formula, space group, system, method, result
Al₄InAs₃P₂, #44, -, r2SCAN, electron effective mass m* 0.38 m_0
InRuSc₂, #123, at 4.5 GPa, WC, average DOS within approximately ±0.2 eV of the Fermi level 0.355 states/eV per atom; ⟨v_F⟩ 5.472 10⁵ m/s